Formula & Space group & System & Theory & Remark & Result \\
\hline
Cu$_{7}$Al (11$\bar{2}$0) surface & R$\bar{3}$m & film thickness 5.2 Å & r2SCAN & - & surface formation energy 1.63 J/m² \\
Ni3Cu5 & Cmmm & - & PBEsol & - & average volume per atom 10.9 Å^3/atom \\
GeP & R$\bar{3}$m & nanosheet, 2-layer slab & rVV10 & - & ionization energy 5.31 eV \\
Y$_{2}$BiO$_{2}$ & I4/mmm & In dopant on an Y site (InY), 1 of 10 replaced & PET-OMat-S (machine-learned potential) & - & energy of substitution 4.85 eV \\
Ni$_{2}$InBi & P$\bar{6}$m2 & neutral In antisite on the Bi site (InBi) (site 1 of 2), 36-atom supercell & r2SCAN & - & mean outward relaxation of the nearest neighbours around the defect -0.027 Å; largest displacement magnitude among host-lattice atoms 0.071 Å \\
SnSi3C2Ge2 & Pm & - & PBEsol & - & electronic DOS in a window of about ±0.4 eV centered on the Fermi energy 0.101 states/eV per atom \\
NiAs-type SnCu & P6$_{3}$/mmc & - & AM05 & - & electronic DOS in a window of about ±0.4 eV centered on the Fermi energy 0.302 states/eV per atom \\
UOs$_{2}$ (10$\bar{1}$0) surface & P6$_{3}$/mmc & film thickness 9.3 Å & PBEsol & - & work function Φ 4.11 eV \\
Ta$_{3}$As & P1 & neutral C interstitial defect (C$_{i}$), 32-atom supercell & r²SCAN+rVV10 & - & electronic DOS in a window of about ±0.4 eV centered on the Fermi energy 0.516 states/eV per atom \\
Mg$_{2}$ZnTe$_{3}$ (010) surface & Cc & film thickness 13.4 Å & LDA & - & calculated E$_{g}$^dir 1.972 eV \\
half-Heusler YbPtSb & - & neutral N interstitial defect (N$_{i}$), 24-atom cell, μ$_{i}$ = μ$_{i}$(pure element) & SG4 & doubtful: it includes the strain energy of another functional's geometry & ΔE$_{f}$ 1.35 eV \\
Ta$_{2}$PdS$_{6}$ & C2/m & In dopant on a Pd site (InPd), 1 of 5 replaced & r2SCAN & - & electronic DOS in a window of about ±0.4 eV centered on the Fermi energy 0.105 states/eV per atom \\